the reactant complex of the gas-phase reaction Ru(tmm)(CO)2 + SiH3NHSiH3 → RuH(N(SiH3)2)(tmm)(CO)2, singlet; second reactant: a molecular model of an imide bridge; surface modeled: silicon nitride; tmm: trimethylenemethane by ωB97X-D3(BJ) => length of the H–N bond that is cleaved in the reaction 1.01 Å, Mayer bond order of the H–N bond broken in the reaction 0.90, Ru–H distance (bond formed in the reaction) 4.25 Å, MBO of the Ru–H bond that forms in the reaction 0.00, Ru–N distance (bond formed in the reaction) 3.45 Å, MBO of the Ru–N bond that forms in the reaction 0.00
reactant complex of the gas-phase reaction Ru(tmm)(CO)2 + Si(NH2)(OSiH3)3 → RuH(NHSi(OSiH3)3)(tmm)(CO)2, singlet; second reactant: a molecular model of an amino group on oxide; surface modeled: silicon oxynitride; tmm: trimethylenemethane by ωB97X-D3(BJ) => length of the H–N bond that is cleaved in the reaction 1.02 Å, Mayer bond order of the H–N bond broken in the reaction 0.91, Ru–H distance (bond formed in the reaction) 2.68 Å, MBO of the Ru–H bond that forms in the reaction 0.03, Ru–N distance (bond formed in the reaction) 2.23 Å, MBO of the Ru–N bond that forms in the reaction 0.36
the transition state of the gas-phase silylation Cu(Me-amd) + SiH4 → Cu(SiH3) + HMe-amd, singlet path; HMe-amd: N,N'-dimethylacetamidine, Me-amd: N,N'-dimethylacetamidinate by ωB97X-D3(BJ) => r(H–N) for the bond being formed 1.51 Å, MBO(H···N) for the bond being formed 0.20
transition state of the gas-phase reaction HN(CH3)2 + SiH(OSiH3)3 → H2 + Si(OSiH3)3(N(CH3)2), singlet path; second reactant: a molecular model of a hydride; surface modeled: silica by ωB97X-D3(BJ) => d(H–N) of the breaking bond 1.13 Å, Mayer bond order (MBO) of the H–N bond being broken 0.59, d(Si–H) of the breaking bond 2.27 Å, Mayer bond order (MBO) of the Si–H bond being broken 0.22, forming H-H bond distance 1.28 Å, MBO of the forming H–H bond 0.42